crystal & space group & functional & calculated smallest direct gap [eV] \\
\hline
ordered Sn0.25Si0.75 & P3m1, #156 & PBE0 & 1.225 \\